First-principles data

## tetragonal MnPt₅Ga (P4/mmm)
r2SCAN results
Im ε_inter at ħω = 0.5 eV: 57
Im ε_inter at ħω = 0.75 eV: 48
Im ε_inter at ħω = 1 eV: 33
Im ε_inter at ħω = 1.25 eV: 27
Im ε_inter at ħω = 1.5 eV: 26
Im ε_inter at ħω = 2 eV: 27

## triclinic Y₆IrCl₁₀ (P-1)
r²SCAN+rVV10 results
average volume of yttrium atoms by Bader partitioning: 15.6 Å3
average volume of iridium atoms by Bader partitioning: 36.8 Å3
average volume of chlorine atoms by Bader partitioning: 32.9 Å3